First-principles data

At the GGA-PBE level, a neutral native S interstitial (S_{i}) in CoSbS (P213) (24-atom host supercell, chemical potentials taken from the elemental phases) shows a formation energy of 3.33 eV.